Calculated properties

We ran RPBE on rescaled r²SCAN geometries on a free-standing 1.14 nm thick (001) film of TaP (I41md) (8 atomic layers, unlike faces with the top one Ta-terminated, with 9 O atoms/nm² adsorbed in an ordered layer on the top face) and found that its DOS(E<sub>F</sub>) normalised by the number of atoms in the conductor is 0.243 states/(eV atom).
When atomic H adsorbed on Al/Ni-terminated NiAl(110) precovered with 2.4 dmap per nm² (1.64 nm² cell, dmap: 1-dimethylamino-2-propoxide) is calculated with optB88-vdW//rev-vdW-DF2 (remark: the same calculation in rev-vdW-DF2 missed its lab check on clean surfaces; the layer rearranges into a lower form than its reference; the clean surface's cell may differ in width), the change in adsorbate binding energy from the clean surface (positive = weakened, negative = strengthened) is -0.06 eV.
We ran optB88-vdW on rev-vdW-DF2 geometries on an ordered monolayer of the amine C12H27N (R-NH2 → RNH2*, R = dodecyl) on bare Re(0001) (5.08 molecules per nm², 1 per cell) (remark: not checked against measurements; noisy by about 0.05 eV) and found that its work function Φ of the uncoated substrate is 5.25 eV.
When (Sc, Mo)-codoped t-Hf<sub>0.5</sub>Zr<sub>0.5</sub>O<sub>2</sub> (P42/nmc) with dopants on 12.5% and 6.25% of cation sites, respectively (fully relaxed, single Hf<sub>13</sub>Zr<sub>13</sub>Sc<sub>4</sub>Mo<sub>2</sub>O<sub>64</sub> SQS) is calculated with r²SCAN+rVV10, the ECN(Mo) is 4.2, the average bond length of Mo is 1.816 Å, the ECN(O) is 3.2 and the average bond length of O is 2.107 Å.
We ran LAK on r²SCAN geometries on crystalline AlP (F-43m) containing 6.25 Si_Al impurities per hundred Al sites (1.5×10²¹ cm⁻³) (periodically repeated neutral dopants, lattice constants fixed at the undoped r2SCAN values, no SOC) (remark: not checked against measurements) and found that its Fermi level relative to the conduction band minimum in the rigid-band model of the undoped host with the same number of electrons is 0.477 eV and its g(E<sub>F</sub>) of the undoped host in the rigid-band model at equal electron concentration is 5.8e+21 per eV per cm³.
We ran r²SCAN+rVV10 + transition-state theory with a kT/h prefactor on an O₂Si-back-bonded Si dangling bond near the SiO<sub>2</sub>/Si(110) interface (1.4 Å into the amorphous SiO2 from interface 1, total charge 0, reaction: Si-Cl + H2O → Si-OH + HCl) (remark: one path at one site in one model; a higher saddle may be missing; not checked against measurements) and found that its log10 of the ZPE-corrected forward rate constant in s⁻¹ at 125 °C is -0.8, its log10 of the ZPE-corrected forward rate constant in s⁻¹ at 400 °C is 5.1, its common logarithm of the zero-point-corrected back-reaction rate in s⁻¹ at 125 °C is -2.4 and its common logarithm of the zero-point-corrected back-reaction rate in s⁻¹ at 400 °C is 4.1.
We ran transition-state theory on RPBE on an Ir monomer on Al(110) (remark: the same calculation in r2SCAN+rVV10 missed its lab check on barriers; the adatom is metastable, as it's lower once it enters or rearranges the surface; the prefactor is assumed, and may be tenfold off) and found that its per-path rate constant for hopping in the direction with the second-lowest barrier at 25 °C is 2.7e-17 s⁻¹, its per-path rate constant for hopping in the direction with the second-lowest barrier at 100 °C is 2.7e-11 s⁻¹, its per-path rate constant for hopping in the direction with the second-lowest barrier at 250 °C is 0.00020 s⁻¹ and its per-path rate constant for hopping in the direction with the second-lowest barrier at 400 °C is 1.4 s⁻¹.
When (0001)-oriented wurtzite Al<sub>0.67</sub>Sc<sub>0.33</sub>N between shorted (110)-oriented molybdenum electrodes (8 cation planes thick, ordered alloy with zigzag chains of the rarer cation, bcc Mo strained to fit the film, abrupt single-domain model, polarized from bottom to top, with one N moved from the film's outermost layer into the electrode at the bottom interface, one per 83 Å², neutral cell, planes counted from the interface that the polarization points away from) is calculated with r²SCAN+rVV10 (remark: not checked against measurements), the energy shift of the bands in cation layer 7 upon defect formation (E<sub>F</sub> set to zero) is 0.00 eV and the energy shift of the bands in cation layer 8 upon defect formation (E<sub>F</sub> set to zero) is 0.00 eV.